{"formula": "orthorhombic MnB4 (010)", "sg": "#58", "case": "8.0 Å film", "xc": "mBEEF", "calculated band gap [eV]": 0.0}
{"formula": "Tl2ZrBr6", "sg": "C2/m", "case": "Zn substituting for Tl, 1 in 8", "xc": "DFT (r2SCAN)", "energy of substitution [eV]": 2.2}
{"formula": "monoclinic LaSb2 (010)", "sg": "#14", "case": "10.9 Å film", "xc": "HISS", "remark": "doubtful: it includes the strain energy of another functional's geometry", "E_surf [J m-2]": 0.7}
{"formula": "Fe4Pt2Pd3", "sg": "C2/m", "case": "(100) surface, 8.0 Å film", "xc": "hybrid DFT (HSE06)", "remark": "doubtful: it includes the strain energy of another functional's geometry", "E_surf [J m-2]": 1.8}
{"formula": "tetragonal TaNiGa (100)", "sg": "#107", "case": "11.4 Å film", "xc": "PET-OMat-S (machine-learned potential)", "E_surf [J m-2]": 2.2}
{"formula": "tetragonal Fe6CoPt2Ni", "sg": "#99", "xc": "DFT (LDA)", "D(E) averaged from about 0.2 eV below to about 0.2 eV above EF [states/eV per atom]": 0.861, "spin polarization near EF [%]": -52.21, "maximum local spin moment [μ_B]": 2.940}
{"formula": "CaLaZnIn", "sg": "F-43m", "case": "Cd substituting for In, 1 in 8", "xc": "DFT (PBEsol)", "D(E) averaged from about 0.4 eV below to about 0.4 eV above EF [states/eV per atom]": 0.629}
{"formula": "orthorhombic In3Ga3As4Sb2", "sg": "#25", "case": "neutral Sb_{Ga} (site 1 of 3), 24-atom cell, from the pure elements", "xc": "N12", "remark": "doubtful: it includes the strain energy of another functional's geometry", "formation enthalpy [eV]": 1.6}